hexagonal O9 Si3 Sn1 Sr1 [P-6c2, no. 188], at 300 K; r2SCAN; a-axis lattice thermal conductivity of a single 100 nm grain 2.2 W m-1 K-1; b-axis κph within one 100 nm crystallite 2.2 W m-1 K-1; lattice thermal conductivity along the c axis within a single 100 nm grain 3.4 W m-1 K-1
monoclinic Cu1 La1 Se2 [P2_1/c, no. 14], at 300 K; r2SCAN+rVV10; a-axis lattice thermal conductivity of a single 100 nm grain 0.60 W m-1 K-1; b-axis κph within one 100 nm crystallite 0.49 W m-1 K-1; lattice thermal conductivity along the c axis within a single 100 nm grain 1.1 W m-1 K-1
rhombohedral Ba3 Gd1 In1 S6 [R-3c, no. 167], at 300 K; r2SCAN+rVV10; a-axis lattice thermal conductivity of a single 100 nm grain 1.2 W m-1 K-1; b-axis κph within one 100 nm crystallite 1.2 W m-1 K-1; lattice thermal conductivity along the c axis within a single 100 nm grain 1.7 W m-1 K-1
orthorhombic Gd1 Lu7 O12 [I2_12_12_1, no. 24], at 600 K; r2SCAN; a-axis lattice thermal conductivity of a single 100 nm grain 3.8 W m-1 K-1; b-axis κph within one 100 nm crystallite 3.6 W m-1 K-1; lattice thermal conductivity along the c axis within a single 100 nm grain 3.7 W m-1 K-1
monoclinic BaTeO4 (barium tellurate) [P2_1/c, no. 14], at 600 K; r2SCAN; a-axis lattice thermal conductivity of a single 100 nm grain 0.90 W m-1 K-1; b-axis κph within one 100 nm crystallite 1.4 W m-1 K-1; lattice thermal conductivity along the c axis within a single 100 nm grain 0.75 W m-1 K-1
orthorhombic Cr1 Cu1 S3 Sr1 [Cmcm, no. 63], at 300 K; r2SCAN; a-axis lattice thermal conductivity of a single 100 nm grain 4.4 W m-1 K-1; b-axis κph within one 100 nm crystallite 1.9 W m-1 K-1; lattice thermal conductivity along the c axis within a single 100 nm grain 2.1 W m-1 K-1
orthorhombic Ba2 In1 Te5 Y1 [Cmc2_1, no. 36], at 300 K; r2SCAN+rVV10; a-axis lattice thermal conductivity of a single 100 nm grain 1.7 W m-1 K-1; b-axis κph within one 100 nm crystallite 0.51 W m-1 K-1; lattice thermal conductivity along the c axis within a single 100 nm grain 0.73 W m-1 K-1
orthorhombic Ge1 Mn2 S4 [Pnma, no. 62], at 300 K; r2SCAN; a-axis lattice thermal conductivity of a single 100 nm grain 1.2 W m-1 K-1; b-axis κph within one 100 nm crystallite 1.7 W m-1 K-1; lattice thermal conductivity along the c axis within a single 100 nm grain 2.0 W m-1 K-1
SrLaCoO4 [I4mm], at 600 K; r2SCAN+U; a-axis lattice thermal conductivity of a single 100 nm grain 3.1 W m-1 K-1; b-axis κph within one 100 nm crystallite 3.1 W m-1 K-1; lattice thermal conductivity along the c axis within a single 100 nm grain 2.5 W m-1 K-1
trigonal Se [P3121], at 300 K; r2SCAN+rVV10; a-axis lattice thermal conductivity of a single 100 nm grain 0.85 W m-1 K-1; b-axis κph within one 100 nm crystallite 0.85 W m-1 K-1; lattice thermal conductivity along the c axis within a single 100 nm grain 4.0 W m-1 K-1
Sr2Bi2O2S3 [C2/m], at 300 K; r2SCAN; a-axis lattice thermal conductivity of a single 100 nm grain 0.94 W m-1 K-1; b-axis κph within one 100 nm crystallite 2.5 W m-1 K-1; lattice thermal conductivity along the c axis within a single 100 nm grain 0.76 W m-1 K-1
W(PO4)F [C2/c], at 300 K; r2SCAN+U; a-axis lattice thermal conductivity of a single 100 nm grain 3.1 W m-1 K-1; b-axis κph within one 100 nm crystallite 2.3 W m-1 K-1; lattice thermal conductivity along the c axis within a single 100 nm grain 3.2 W m-1 K-1
rhombohedral Cd1 Na4 P2 [R-3m, no. 166], at 300 K; r2SCAN+rVV10; a-axis lattice thermal conductivity of a single 100 nm grain 2.0 W m-1 K-1; b-axis κph within one 100 nm crystallite 2.0 W m-1 K-1; lattice thermal conductivity along the c axis within a single 100 nm grain 1.6 W m-1 K-1
SrMnO(BO3) [Pnma], at 300 K; r2SCAN+U; a-axis lattice thermal conductivity of a single 100 nm grain 2.2 W m-1 K-1; b-axis κph within one 100 nm crystallite 3.0 W m-1 K-1; lattice thermal conductivity along the c axis within a single 100 nm grain 2.4 W m-1 K-1
Ruddlesden-Popper SrLa2Al2O7 [I4/mmm], at 300 K; r2SCAN; a-axis lattice thermal conductivity of a single 100 nm grain 6.7 W m-1 K-1; b-axis κph within one 100 nm crystallite 6.7 W m-1 K-1; lattice thermal conductivity along the c axis within a single 100 nm grain 4.7 W m-1 K-1
tetragonal Bi1 Ca2 H1 [P4/nmm, no. 129], at 300 K; r2SCAN; a-axis lattice thermal conductivity of a single 100 nm grain 2.8 W m-1 K-1; b-axis κph within one 100 nm crystallite 2.8 W m-1 K-1; lattice thermal conductivity along the c axis within a single 100 nm grain 1.7 W m-1 K-1